Simulation summary

Os at the Ga position in beta-gallium(III) oxide (C2/m) (gallium site having 6 oxygen neighbours, mean distance 2.00 Å, excess of spin-up over spin-down worth 3 μB at charge +2 and 2 μB at charge +1) was studied in r²SCAN (remark: from an extrapolated curve; such barriers missed their lab check, and real ones can be far lower), where its Eb,n (classical, CC diagram, q = +2 before capture) equals 0.30 eV.